Calculated properties

Compound; Case; Theory; Distance between the Ta and F atoms whose bond is broken in the reaction [Å]; Mayer bond order of the reaction's scissile Ta–F bond; Distance between the Al and N atoms whose bond is broken in the reaction [Å]; Mayer bond order of the reaction's scissile Al–N bond; Tantalum–nitrogen distance for the bond that the reaction forms [Å]; Mayer bond order of the Ta–N bond formed in the reaction
the product complex of the gas-phase ligand exchange TaF5 + Al(N(CH3)2)3 → Ta(N(CH3)2)F4 + Al(N(CH3)2)2F; singlet; ωB97X-D3(BJ); 4.17; 0.00; 1.94; 0.61; 2.19; 0.67